{"formula": "monoclinic VCuCl₂F", "sg": "No. 12", "case": "under an applied pressure of 3 GPa", "xc": "r2SCAN", "total magnetic moment per atom [μB/atom]": 0.00}
{"formula": "Hf2Ni2GeSi3", "sg": "Pm", "case": "+2% uniaxial strain along [100]", "xc": "PBE", "V/N [A^3/atom]": 16.5}
{"formula": "monoclinic ordered Mg₀.₂₅Cd₀.₅Hg₀.₂₅Se", "sg": "No. 8", "xc": "SevenNet-l3i5+D3(BJ) (machine-learned potential)", "V/N [A^3/atom]": 28.3}
{"formula": "L12 Pd3Sn", "sg": "Pm-3m", "xc": "PET-OMat-S (machine-learned potential)", "Voigt–Reuss–Hill shear modulus [GPa]": 56.24, "Young's modulus E in the Hill approximation [GPa]": 149.5, "c11 [GPa]": 200.1, "c12 [GPa]": 118.6, "c44 [GPa]": 69.79, "VRH Poisson's ratio": 0.329}
{"formula": "orthorhombic K₅RbS₆", "sg": "No. 38", "case": "-3% (100) biaxial strain", "xc": "HSE06@PBE", "calculated smallest valence-to-conduction band gap at the same k-point [eV]": 2.693}
{"formula": "cubic K₂SnCl₆", "case": "[111] axis strained by +2%, remaining dimensions unchanged", "xc": "r2SCAN", "energy difference ΔE with respect to the unstrained lattice [meV per atom]": 0.637, "tension-positive uniaxial stress [GPa]": 0.562}
{"formula": "Pb6Si5C", "sg": "P3m1", "case": "on the lattice of Sn6Si5C", "xc": "r2SCAN", "calculated bandgap energy [eV]": 0.00}
{"formula": "monoclinic ScNbO₄", "sg": "No. 4", "case": "same cell size and shape as YNbO₄", "xc": "PBEsol", "mean NN distance [Å]": 2.013, "mean bond length between the Sc site and its 7 nearest neighbours [Å]": 2.229}
{"formula": "alpha-alane (AlH₃)", "case": "-1% [0001] uniaxial strain", "xc": "PBEsol", "me* [m0]": 0.30}
{"formula": "SrScSn2Si2", "sg": "Amm2", "case": "-1.5% biaxial strain in the (001) plane", "xc": "PBE", "near-Fermi-level density of states (DOS, window half-width ≈ 0.2 eV) [states/eV per atom]": 0.452}
{"formula": "hexagonal LiBaBi", "sg": "No. 189", "case": "-1% [0001] uniaxial strain", "xc": "PBE", "a [Å]": 8.418, "lattice constant c [Å]": 5.026, "ρ_calc [g/cm³]": 5.706, "mean NN distance [Å]": 3.336, "shortest Bi nearest-neighbour distance [Å]": 3.202, "d_max from Bi to its first coordination shell [Å]": 3.558}
{"formula": "cubic GaMn", "sg": "No. 221", "xc": "PBE", "remark": "not the ground state; doubtful", "near-Fermi-level density of states (DOS, window half-width ≈ 0.4 eV) [states/eV per atom]": 1.478}
{"formula": "hexagonal CaCuP", "sg": "No. 194", "case": "+3% [0001] uniaxial strain", "xc": "PET-OMAD-S (machine-learned potential)", "energy difference ΔE with respect to the unstrained lattice [meV per atom]": 3.811, "tension-positive uniaxial stress [GPa]": 2.324}
{"formula": "Ga5AlAs5Bi", "sg": "P3m1", "xc": "PBEsol", "remark": "doubtful", "c44 [GPa]": 27.73, "VRH Poisson's ratio": 0.328, "longitudinal wave velocity of the polycrystalline aggregate [km s⁻¹]": 4.161, "transverse elastic wave velocity in the polycrystal [km s⁻¹]": 2.105, "θD^el [K]": 243.3}
{"formula": "trigonal ordered Sn₀.₁₂₅Si₀.₈₇₅C", "sg": "No. 156", "xc": "GFN1-xTB (tight binding)", "bulk elastic modulus [GPa]": 202}
{"formula": "orthorhombic ordered Mg₀.₄Zn₀.₆O", "sg": "No. 44", "case": "+1.2% (010) biaxial strain", "xc": "PBEsol", "d_max from Zn to its first coordination shell [Å]": 1.992, "strain perpendicular to the (010) plane [%]": -1.067}
{"formula": "rhombohedral ordered PbS₀.₆Te₀.₄", "sg": "No. 166", "xc": "PBE", "remark": "doubtful: it includes the strain energy of another functional's geometry", "enthalpy of formation [eV atom⁻¹]": -0.47}
{"formula": "ScInS₃", "case": "atomically thin sheet, same cell size and shape as ScInSe₃", "xc": "PBE", "lowest zone-center optical phonon frequency (negative if imaginary) [cm^-1]": 31.02}
{"formula": "NiCuAl2", "sg": "P4/mmm", "xc": "r2SCAN", "c13 [GPa]": 133.8, "c33 [GPa]": 192.0, "c44 [GPa]": 125.7, "VRH Poisson's ratio": 0.291, "longitudinal wave velocity of the polycrystalline aggregate [km s⁻¹]": 6.566, "transverse elastic wave velocity in the polycrystal [km s⁻¹]": 3.563}
{"formula": "rhombohedral PbTiO₃", "sg": "No. 160", "xc": "SevenNet-l3i5+D3(BJ) (machine-learned potential)", "E − E(Pm-3m) [meV per atom]": -12.90}
{"formula": "orthorhombic In₃Al₃P₃Sb₂As", "sg": "No. 39", "xc": "PET-MAD-S 1.6 (machine-learned potential)", "Voigt–Reuss–Hill shear modulus [GPa]": 31.66, "Young's modulus E in the Hill approximation [GPa]": 80.61, "maximum phonon frequency at Γ (simulation cell) [cm^-1]": 412.7, "relative energy E_rel (reference: Pmm2 ordering) [meV per atom]": -12.88, "VRH Poisson's ratio": 0.273, "empirically estimated Vickers hardness [GPa]": 4.780}
{"formula": "tetragonal ordered Hf₀.₁₂₅Zr₀.₈₇₅N", "sg": "No. 139", "case": "-1% [100] uniaxial strain", "xc": "PET-OMat-S (machine-learned potential)", "energy difference ΔE with respect to the unstrained lattice [meV per atom]": 1.705, "tension-positive uniaxial stress [GPa]": -4.649}
{"formula": "orthorhombic Sb₂GeO₅", "sg": "No. 36", "xc": "MACE-MPA-0+D3(BJ) (machine-learned potential)", "Voigt–Reuss–Hill shear modulus [GPa]": 27.91, "Young's modulus E in the Hill approximation [GPa]": 72.28, "VRH Poisson's ratio": 0.295, "longitudinal wave velocity of the polycrystalline aggregate [km s⁻¹]": 4.105, "transverse elastic wave velocity in the polycrystal [km s⁻¹]": 2.215, "θD^el [K]": 302.2}
{"formula": "Ga2Al3N2As3", "sg": "R3m", "xc": "PBE", "V/N [A^3/atom]": 18.2}